First-principles data

Formula, Space group, System, Functional, Remark, Result
4H-CSi, -, "Sc-Cl pair (Sc_Si–Cl_C), 4H polytype, charge +1, spin 1/2, on the quasi-cubic site of C and the quasi-cubic site of Si, about Cs symmetry, nucleus: Si with 3 C at 1.83 to 1.84 Å, 1 Cl at 2.53 Å and 2 Si at 2.60 to 2.61 Å, with the most spin", DD-PBE0 on HSE06 geometries, -, spin density integrated over the atom's Voronoi cell 0.341 electrons
monoclinic HfO2, "P21/c, #14", "O-Nb pair (O_i–Nb_Hf), charge 0, spin 1/2, about C1 symmetry, nucleus: Hf with 8 O at 2.06 to 2.34 Å, 2.11 Å from the atom with the most spin", DFT-HSE06, this charge is never the stable one, spin density integrated over the atom's Voronoi cell -0.015 electrons; net s-electron spin within the atom's projector augmented-wave sphere -0.001 electrons; atomic p spin population ρp (PAW sphere) -0.001 electrons; integrated d spin density inside the atomic PAW sphere -0.015 electrons
zinc blende GaP, "F-43m, #216", "Zn-Cd pair (Zn_Ga–Cd_Ga), charge -1, spin 1/2, about Cs symmetry, nucleus: P with 2 Ga at 2.31 Å, 1 Zn at 2.36 Å and 1 Cd at 2.55 Å, with the most spin", PBEsol on HSE06 geometries, -, spin density integrated over the atom's Voronoi cell 0.196 electrons
diamond cubic Si, "Fd-3m, #227", "Zn-Te pair (Zn_Si–Te_Si), charge +1, spin 1/2, about Cs symmetry, nucleus: Si with 4 Si at 2.36 to 2.37 Å, 2.36 Å from the atom with the most spin, mean of 2 alike", r2SCAN on HSE06 geometries, probably depends on the cell's size, spin density integrated over the atom's Voronoi cell 0.029 electrons